Computed values

[TPSS] Ge1 Mo1 Si1 (I4mm): heat of formation = -0.4 eV per atom
[DFT (PBEsol)] Na1 Rb1 Se1 Te1 (P3m1): heat of formation = -0.7 eV per atom
[DFT (r2SCAN)] HfZn2Si (P4/mmm): density of states N(E) averaged over approximately E_F ± 0.2 eV = 0.283 states/eV per atom, ⟨v_F⟩ = 7.995 10⁵ m/s, Drude plasma energy ħω_p averaged over directions = 6.231 eV, basal-plane Drude plasma energy ħω_p = 6.566 eV, bare c-axis plasma frequency ω_p,c = 5.500 eV, directionally averaged resistivity–mean free path product = 12.61 10⁻¹⁶ Ω m²
[DFT-LDA] Ca2 I6 Sr1 (P-6) (remark: doubtful: the cell and its end members may not have kept one structure): alloy formation enthalpy from the P-62m parent compounds SrI2 and CaI2 = -3.644 meV per atom
[MS0] AuSnBi (F-43m): ⟨v_F⟩ = 7.211 10⁵ m/s
[DFT (PBEsol)] C1 O8 Si3 (P1): S-wave velocity of the polycrystalline material = 3.368 km s⁻¹, θ_D from the mean sound velocity = 464.7 K
[r2SCAN+D3(BJ)] Li1 S8 (P-1): heat of formation = -0.2 eV per atom
[DFT (PBEsol)] Cd4Al3GaAs4O4 (P1) (remark: doubtful: the gap is so narrow that the bands may be inverted): electron effective mass m* = 0.07 m_e
[SCAN+rVV10] Ga1 In1 La1 Sn1 (Pmmm) (remark: doubtful): ⟨v_F⟩ = 6.317 10⁵ m/s
[hybrid DFT (HSE06)] N4 Y3 Zr2 (P-3m1): calculated band gap = 0.0 eV
[rVV10] Sc2SnSi3O11 (P1), on the lattice of Al2SnSi3O11: calculated minimum direct band gap = 3.168 eV
[r2SCAN+D3(BJ)] C1 S2 (C2/c): calculated band gap = 3.0 eV